We ran r²SCAN+rVV10 on a Ti atom (bonded to 4 F, and to O of the surface) of intact adsorbed TiF4 on Ir(111), with a quarter layer of O in fcc hollows (2×2) (coverage 0.98 per nm²) (remark: partly dissociated, with a bond stretched by over 18%; a bond of the surface opens) and found that its minimum bond distance r_min(Ti–F) is 1.76 Å, its max. Ti-F bond distance is 2.08 Å, its distance from adsorbate Ti to the bonded surface O atom is 1.77 Å and its height above the topmost non-hydrogen atom of the adsorbate-free surface is 1.7 Å.
When substitutional carbon on the nitrogen site adjacent to antisite nitrogen on the oxygen sublattice in sinoite (disilicon dinitride oxide) (charge +1, spin 1/2, about C1 symmetry, nucleus: Si with 1 O at 1.61 Å, 2 N at 1.72 to 1.73 Å and 1 C at 1.89 Å, 2.93 Å from the atom with the most spin) is calculated with DD-PBE0 on HSE06 geometries (remark: the isotropic part lacks core polarization), the isotropic hyperfine interaction with the ²⁹Si nucleus is -38.7 MHz and the ²⁹Si anisotropic hyperfine parameter b (with A∥ = a + 2b) is -5.94 MHz.
When an O atom (neighbours Ga at 1.92 Å (which has 5 O), In at 2.04 Å (5 O), In at 2.13 Å (5 O)) in a-In-Ga-O (cation ratio In:Ga = 2:1) (defect-free, quenched sample 3, 1 eV broadening, energy scale calibrated to ZnO's measured peak) is calculated with LAK with a full core hole on r²SCAN geometries (remark: such values missed their lab check; a learned potential made the glass), the energy of the 5th of 5 peaks in the oxygen K-edge X-ray absorption spectrum is 544.9 eV.
We ran r²SCAN+rVV10 on the etch step *Al + *NH2 + HF(g) → *Al-F + NH3(g) (HF turning NH2 into NH3; once the site has reacted with 1 HF) on AlN(10-10) surface with one terminal Al-F bond per top-layer Al and one terminal N-H bond per top-layer N (0.93 nm² cell) (remark: not checked against measurements; a higher saddle may lie on the way; the saddle covers only a later part of the step; the saddle covers only part of the step) and found that its backward activation energy E_a,b (adsorbed products as reference) is 1.72 eV.
We ran r²SCAN-D4/SMD//B3LYP-D4 on the In–O bond-breaking reaction of the In2O3 model cluster In(OH)2(H2O)-OIn(OH)2(H2O) with AcOH in water (3 further explicit waters, etchant at 1 mol/L, a path on which the metal first binds the new group) (remark: this method missed its lab check; the change with temperature is unreliable; the metal has fewer neighbors than in many solids, so may react far more easily than its film; the metal may hold too few waters; ωB97M-V's barriers on metals are below measured ones; forms with a further bridge, which can be much lower, were left out) and found that its decadic logarithm of the Eyring–Polanyi rate per bond in s⁻¹ at 80 °C with etchant at 1 mol dm⁻³ is 6.7.
When an O atom (bonded to 1 In and 3 Zn; 3.60 Å from the defect) at an O vacancy holding one H (charge -1; as H on metal; the missing O was bonded to 1 In and 3 Zn; nearest metals In at 1.7 Å, Zn at 1.9 Å, Zn at 2.0 Å, Zn at 2.2 Å and Zn at 3.1 Å) in a-In-Zn-O (cation ratio In:Zn = 1:3) is calculated with HSE06 on r²SCAN geometries (remark: such values missed their lab check; a learned potential made the glass; it may ionize in a larger cell; metals trap two of the electrons, and in HSE06 such forms are almost never as stable as charge +1), the oxygen-17 quadrupolar coupling C_Q is 4.53 MHz.
We ran RPBE on r²SCAN geometries on substitutional iron on the nitrogen site in divanadium nitride [P-31m] (the lowest of the inequivalent sites, rich limits set by the pure elements or spontaneous vacancies, ignoring other compounds) (remark: not checked against measurements) and found that its defect formation energy of dissolved Fe, V-rich chemical potentials, bulk Fe reference is 2.27 eV and its defect formation energy of dissolved Fe, N-rich chemical potentials, bulk Fe reference is 4.81 eV.
We ran r²SCAN+rVV10 on a single Ga atom on free-standing monolayer 1H-MoS2 doped with O at both S sites of one column (at the transition state for passing through) and found that its perpendicular distance from the mid-plane of the sheet is 1.36 Å, its Bader charge on the Ga atom is 0.91 e, its atomic moment of gallium by Hirshfeld analysis is 0.01 Bohr magnetons, its net spin moment is 1 Bohr magnetons, its d_min(Ga–O) is 1.75 Å and its d_min(Ga–Mo) is 2.37 Å.
We ran r2SCAN on arsenic on the silicon sublattice at a threading edge dislocation with b = 1/3⟨11-20⟩ in silicon carbide [P63mc] (4H polytype, Burgers vector 1/3⟨11-20⟩, line along [0001], glide plane (1-100), lowest core structure found, one defect per 10.1 Å of line) (remark: this method missed its lab check in Si; may not be converged with the cell's size; a better reconstructed core would probably bind less) and found that its defect–dislocation interaction energy at E_F = E_g/2 above the VBM, attraction counted as positive, charge 0 at the core and +1 in bulk is 1.74 eV and its defect–dislocation binding energy for q = +1, positive for attraction is 1.25 eV.
We ran rev-vdW-DF2 on the decomposition step of surface-bound cyclic CH(SiI2)CHCHCHCH to cyclic CH(SiI)CHCHCHCH plus adsorbed I on Si/Ti-terminated Ti5Si3(0001) (remark: not checked against measurements; the surface itself rearranges; the program warned about an electronic state) and found that its ΔE_rxn (species adsorbed separately) is -1.56 eV.
When La on Hf's site next to Y on Hf's site in HfZrO4 [Pc] (polar orthorhombic phase, Hf and Zr in alternate (001) planes, charge -1, spin 1/2, about C1 symmetry, nucleus: O with 1 O at 2.13 Å, 1 Hf at 2.19 Å, 2 Zr at 2.19 to 2.28 Å and 1 Y at 2.38 Å, 2.13 Å from the atom with the most spin) is calculated with HSE06 (remark: this charge is never the stable one), the ¹⁷O A_iso is -69.5 MHz, the ¹⁷O anisotropic hfi parameter (A∥ − a)/2 is -61.9 MHz, the ¹⁷O quadrupole coupling constant is -6.17 MHz, the EFG asymmetry parameter η is 0.35, the spin density integrated over the atom's Voronoi cell is 0.379 electrons and the local s-channel spin population (PAW-sphere projection) is 0.011 electrons.
We ran PBEsol on Mg,Ta-codoped polar orthorhombic ZrO2 (Pca2₁) with 6.25% Mg and 12.5% Ta on the cation sites (stress-free, one quasi-random Zr26Ta4Mg2O64 cell, uniform polarization reversal with oxygen crossing the cation planes, through Pbcm) (remark: not checked against measurements) and found that its switching barrier E_b is 141.6 meV per formula unit, its end-point energy difference of the switching path (final minus initial) at fixed dopant arrangement is 4.1 meV per formula unit and its spontaneous polarization P_s (half the switched charge along c) is 68.9 μC cm⁻².
We ran r2SCAN on brittle cleavage along a (100) sheet of La solutes occupying Mo lattice sites in molybdenum [Im-3m] (2.52 La per nm² or 1 per 4 primitive cells of the plane, neutral cell, cut between atomic planes 1.58 Å apart) (remark: not checked against measurements; r2SCAN probably overstates the clean faces' magnetism) and found that its relaxed W_sep (total for the two surfaces) is 4.69 J/m2.
When the reaction O-HfCl3* + AcOH → O-HfCl2(OAc)* + HCl (co-reactant's ligand exchange; following O-H* + HfCl4 → O-HfCl3* + HCl; the grafted Hf is bonded to one O and one OH of the surface) on α-cristobalite SiO2(101) terminated by 4.9 non-geminal single silanol groups per nm² (1.63 nm² cell) is calculated with r²SCAN+rVV10 (remark: not checked against measurements), the adsorption energy of the reactant before it reacts (negative values mean binding) is -1.32 eV and the energy of the separated products relative to the separated reactants is -0.36 eV.
When substitutional copper on the tin site in rutile tin dioxide [P42/mnm] (net spin 2 μB at charge -1 and 1 μB at charge -2) is calculated with HISS + one-dimensional multiphonon theory with HSE06 coupling (remark: depends on where the coupling is taken; such values missed their lab check badly, and real capture can be far faster), the σ_n (direct multiphonon, 300 K, q = -1) is 7.2e-21 cm².
When Mo on In's site next to interstitial H in bixbyite In2O3 [Ia-3] (on the In site with 6 O neighbours at a mean 2.19 Å, net spin 1 μB at charge +3 and 2 μB at charge +2) is calculated with r2SCAN (remark: the pair isn't bound at some charges; the host also self-traps holes; such energies were too low in their lab check), the vertical PL energy, valence band hole captured by the defect at q = +2 is 0.50 eV.
When randomly placed As atoms on Rh sites in Rh [Fm-3m] (2.9 per 100 lattice sites) is calculated with PBEsol, the rms displacement u_rms of atoms from their lattice sites is 0.03 Å and the ε₁,max over all cells, relative to the perfect crystal at equal volume, ±2 points is 0.2 %.
When substitutional nitrogen on the oxygen site adjacent to an oxygen vacancy in rutile germanium dioxide (charge 0, spin 1/2, about C2v symmetry, nucleus: Ge with 1 N at 1.80 Å and 4 O at 1.82 to 1.93 Å, 3.65 Å from the atom with the most spin, mean of 2 alike) is calculated with HSE06 (remark: this charge is never the stable one), the C_Q(⁷³Ge) is 64.9 MHz, the EFG asymmetry parameter η is 0.14, the spin density integrated over the atom's Voronoi cell is 0.144 electrons, the local s-channel spin population (PAW-sphere projection) is 0.019 electrons, the integrated p spin density inside the atomic PAW sphere is 0.029 electrons and the d contribution to the site's PAW-sphere spin magnetisation is 0.011 electrons.
We ran optB88-vdW//rev-vdW-DF2 on the dissociation step N2H4(ad) → 2 NH2(ad) on Ru(10-15) initially covered with 1.8 × 10¹⁴ acac per cm² (1.69 nm² cell, acac: acetylacetonate) (remark: the same calculation in rev-vdW-DF2 missed its lab check on clean surfaces' barriers; any barrier to entering the layer is left out) and found that its saddle-point energy with respect to the gaseous reactant is -2.07 eV.
When substitutional zinc on the gallium site adjacent to a lithium interstitial in monoclinic gallium oxide (charge +1, spin 1/2, on the Ga site with 4 O at a mean 1.84 Å, about C1 symmetry, nucleus: Ga with 4 O at 1.82 to 1.89 Å, 3.24 Å from the atom with the most spin) is calculated with PBEsol on HSE06 geometries, the ⁶⁹Ga quadrupolar coupling constant C_Q is 23.1 MHz and the spin density integrated over the atom's Voronoi cell is -0.001 electrons.
We ran r²SCAN+rVV10 on a neutral Al atom on Ga's site in clean GaP(001) with the (2×4) mixed-dimer reconstruction (2.36 nm² cell) (remark: this method missed its lab check) and found that its E_seg (layer 6 → top layer), negative if favorable is 0.53 eV, its segregation energy from the sixth atomic layer to the second atomic layer (a fourfold site next to one cation) (negative if favourable) is 0.08 eV, its segregation energy from the sixth atomic layer to the second atomic layer (a fourfold site next to two cations) (negative if favourable) is 0.41 eV, its segregation energy from the sixth atomic layer to the second atomic layer (a threefold site next to one cation) (negative if favourable) is 0.45 eV and its energy change on moving the atom from the sixth to the fourth layer is -0.06 eV.
We ran rev-vdW-DF2 on the reaction HF* → F* + H* on Al-terminated Al3Ta(110) precovered with 17.2 F per nm² (1.4 nm² cell) (remark: not checked against measurements; the surface itself rearranges; the layer rearranges into a lower form than its reference; the layer has a lower arrangement that the search missed; may include a further rebuilding of the surface; the layer is metastable) and found that its ΔE_rxn (species adsorbed separately) is -1.01 eV.
We ran r2SCAN on an In atom (bonded to 5 O; to 4 O without the defect; 3.45 Å from the defect) at interstitial H (charge -1; as H on metal; nearest metals Zn at 1.7 Å, In at 1.8 Å, Ga at 2.8 Å, In at 3.3 Å and In at 3.4 Å) in amorphous In-Ga-Zn-O (In:Ga:Zn = 4:1:1) (remark: not checked against measurements; a learned potential made the glass; usually not the lowest form at this charge; without the cell's charged background, about 0.2 eV higher per unit of positive charge; with the core hole its sign may differ) and found that its initial-state In 1s core-level binding energy shift relative to the In average in the defect-free film is -0.23 eV and its change in the atom's initial-state In 1s binding energy on introducing the defect is -0.31 eV.
When an O atom (bonded to 2 Ga and 1 Zn; 2.50 Å from the defect) at an O vacancy with one H 3.1 Å away (charge -1; as H on metal; the missing O was bonded to 1 In, 2 Ga and 1 Zn; the metals nearest to the vacant site are Zn at 1.6 Å, In at 2.0 Å, Ga at 2.3 Å, In at 3.2 Å and Ga at 3.4 Å) in InGaZnO4 in a low-density amorphous state at 5.24 g/cm³ is calculated with r2SCAN (remark: not checked against measurements; a learned potential made the glass; it may ionize in a larger cell; metals trap two of the electrons, and in HSE06 such forms are almost never as stable as charge +1; without the cell's charged background, about 0.2 eV higher per unit of positive charge; with the core hole its sign may differ), the initial-state O 1s core-level binding energy shift relative to the O average in the defect-free film is 0.32 eV and the change in the atom's initial-state O 1s binding energy on introducing the defect is 0.30 eV.
We ran ωB97X-D3(BJ) on the MoOCl4 + Ga(CH3)3 → MoO(CH3)Cl3 + Ga(CH3)2Cl TS (ligand exchange, gas phase) (singlet path) and found that its distance between the Mo and Cl atoms of the bond being broken is 2.69 Å, its Mayer bond order for the Mo-Cl bond being cleaved is 0.48, its distance between the Ga and C atoms of the bond being broken is 2.38 Å, its Mayer bond order for the Ga-C bond being cleaved is 0.19, its interatomic distance R(Mo-C) of the incipient bond is 2.29 Å and its Mayer bond index for the forming Mo-C bond is 0.86.
We ran RPBE//rev-vdW-DF2 on Cu(dmap)2 adsorbed on Al/Cu-terminated θ-CuAl2(101) (dmap: 1-dimethylamino-2-propoxide) (remark: the same calculation in rev-vdW-DF2 missed its lab check; a bond is so stretched that an adsorbate may be little more than its pieces; some starts fell apart, so it may be short-lived) and found that its E_ads (negative if bound) is -2.34 eV and its formation energy relative to Cu(s), CH4(g), H2O(g), NH3(g) and H2(g) is 10.75 eV.
We ran ωB97M-V/SMD//B3LYP-D4 on Si–N bond cleavage by aqueous H2F3⁻ in the silicon nitride cluster model SiH(OH)2-NHSiH3 (3 further explicit waters, etchant at 1 mol/L, associative path) (remark: this method missed its lab check; in ωB97M-V/SMD it lies below a neighboring minimum, so is no barrier from that side) and found that its ΔG‡(TS2) with respect to the separated reactants for Si–N bond scission at 25 °C is -15.8 kJ mol⁻¹.
We ran LAK on r²SCAN geometries on a Zn atom (bonded to 4 O; 3.62 Å from the defect) at interstitial H (charge +1; as a hydroxyl; nearest metals Zn at 2.3 Å, Zn at 2.4 Å, Ga at 2.8 Å, Zn at 3.1 Å and Ga at 3.2 Å) in amorphous In-Ga-Zn oxide (In:Ga:Zn = 1:1:2) (remark: such values missed their lab check; a learned potential made the glass) and found that its nuclear quadrupole coupling constant C_Q of ⁶⁷Zn is -15.8 MHz.
When self-trapped holes (a peroxide at charge +2) in amorphous In-Ga-Zn oxide (In:Ga:Zn = 5:1:3) (on atoms within a few Å of an O site at the top of the valence band, originally bonded to Zn at 1.89 Å, In at 2.07 Å, In at 2.24 Å, In at 2.24 Å) is calculated with DD-PBE0 (remark: a learned potential made the glass; not checked against measurements, and a related check on crystals missed; a single hole may be bound too weakly; one site in one model), the effective two-electron correlation energy (U_eff) is -0.74 eV.
We ran r²SCAN-D4/SMD//B3LYP-D4 on the H3PO4-aided aqueous reaction of water with the SiO2 model cluster SiF3-OSi(OSiH3)3 that breaks the Si–O bond (3 further explicit waters, etchant at 1 mol/L, associative path) (remark: this method missed its lab check) and found that its free energy of the pre-reaction complex with respect to the isolated reactants at 25 °C is 14.5 kJ mol⁻¹, its relative free energy ΔG of the adduct IM1 at 25 °C (separated reactants taken as zero) is 2.3 kJ mol⁻¹, its Gibbs free energy of the second transition state (H transfer) relative to the separated reactants at 25 °C is 5.5 kJ mol⁻¹, its relative Gibbs energy of the adduct INT2 (25 °C, separated reactants as zero) is -5.6 kJ mol⁻¹, its ΔG(TS4) vs. separated reactants (Si–O cleavage, 25 °C) is 27.9 kJ mol⁻¹ and its ΔG of the product complex vs. separated reactants (25 °C) is 21.7 kJ mol⁻¹.
When substitutional hafnium on the silicon site adjacent to an oxygen interstitial in beta-silicon nitride [P63/m] (in its lowest form at each charge) is calculated with HSE06 (remark: not checked against measurements), the relaxation volume of the defect with charge 0 is 14.2 Å3, the biaxial strain coefficient of the formation energy, (001) plane, tensile strain positive, charge state q = 0 is -273 meV/%, the strain derivative of the defect formation energy for uniaxial stress along [100] (tensile strain positive), charge state 0, minimum over defect orientations is -111 meV/% and the rate of change of the formation energy with uniaxial-stress tensile strain along [100], q = 0, highest value over orientations is -38 meV/%.
We ran r2SCAN on an additional H atom in a-Ta75Si25 (in one cell, at the highest saddle of the easiest endless path, with nearby atoms Ta 1.84, Ta 1.86, Ta 1.86 Å away, without zero-point energy) (remark: this method missed its lab check on diffusion barriers; for H in metallic glasses such barriers are mostly above the measured ones; a learned potential made the glass) and found that its E_a for permeation from H2(g) per atom is 0.13 eV and its activation energy for diffusion is 0.63 eV.